At the r²SCAN level, Ni2CaSi (P63/mmc, hexagonal) shows a resistivity temperature coefficient α at 300 K of 0.37 % per K, a volume resistivity at 77 K of 1.6 μΩ·cm, a 300 K resistivity of a 8 nm line along the most conductive of the three axes of 15 μΩ·cm, a current-weighted MFP at 300 K of 9.1 nm, a Drude scattering time τ at 300 K of 13 fs and an electronic contribution to the thermal conductivity at 300 K (Wiedemann–Franz law) of 62 W/(m·K).
According to r²SCAN + spin-orbit coupling, p-type carriers in Sb8Te9 (R-3m, rhombohedral) (remark: The undoped crystal's own electrons and holes change the coefficient by 10 μV/K or more up to 10¹⁹ per cm³ at 300 K, up to 10²⁰ at 600 K and up to 10²⁰ at 900 K, and the second set's often at heavier doping and lower temperature too. Those values, of which some even have their sign reversed, hang on the overlap, and on giving electrons and holes the same relaxation time. r2SCAN can close a real gap. HSE06 gives these bands no gap) has a Seebeck coefficient at 300 K and a carrier concentration of 1e+18 cm⁻³ of 64 μV K⁻¹, a Seebeck coefficient at 300 K and a carrier concentration of 1e+19 cm⁻³ of 77 μV K⁻¹, a Seebeck coefficient at 300 K and a carrier concentration of 1e+20 cm⁻³ of 55 μV K⁻¹ and a Seebeck coefficient at 300 K and a carrier concentration of 1e+21 cm⁻³ of 38 μV K⁻¹.
According to r²SCAN, Al2La2GeS8 (Cmc21, orthorhombic) (T = 600 K) has a median heat-carrier MFP of 23 nm, a thermal-conductivity-weighted median phonon group velocity of 2.4 km/s and a κ-weighted median phonon relaxation time of 7.0 ps.
At the r²SCAN level, PdK2S2 (Immm, orthorhombic) (T = 600 K) shows a κ_lat of 1.7 W/(m·K), a lattice thermal conductivity without isotope scattering of 1.7 W/(m·K), a κL at 100 nm grain size of 1.5 W/(m·K), a thermal diffusivity α (lattice only) of 1.0 mm²/s, a CV of 1.69 MJ/(m³ K) and a heat-capacity-weighted phonon–phonon linewidth in per cent of frequency of 4.9.
At the r²SCAN level, RuB2 (Pmmn) shows an averaged Ru self-IFC of 344 N/m and an averaged B self-IFC of 240 N/m.
At the r²SCAN level, ScSmO3 (Pnma, orthorhombic) (T = 600 K) shows a κL ∥ a (within one 100 nm grain) of 1.9 W/(m·K), a b-axis lattice thermal conductivity of a single 100 nm grain of 1.8 W/(m·K) and a lattice thermal conductivity along the c axis within a single 100 nm grain of 2.0 W/(m·K).
According to r²SCAN, MgPt3O6 (Cmmm) has a max. polar LO freq. of 737 cm-1.
According to r²SCAN + spin-orbit coupling, SnHgS (P21/m, monoclinic) (remark: The undoped crystal's own electrons and holes change the coefficient by 10 μV/K or more up to 10²⁰ per cm³ at 300 K, up to 10²⁰ at 600 K and up to 10²⁰ at 900 K, and the second set's often at heavier doping and lower temperature too. Those values hang on the overlap, and on giving electrons and holes the same relaxation time. r2SCAN can close a real gap. HSE06 gives these bands no gap) has an undoped Seebeck coefficient along the best-conducting direction at 300 K of 87 μV K⁻¹, an undoped Seebeck coefficient along the best-conducting direction at 600 K of 98 μV K⁻¹, an undoped Seebeck coefficient along the best-conducting direction at 900 K of 79 μV K⁻¹, an intrinsic Seebeck coefficient along the second most conductive axis at 300 K of -21 μV K⁻¹, an intrinsic Seebeck coefficient along the second most conductive axis at 600 K of -56 μV K⁻¹ and an intrinsic Seebeck coefficient along the second most conductive axis at 900 K of -83 μV K⁻¹.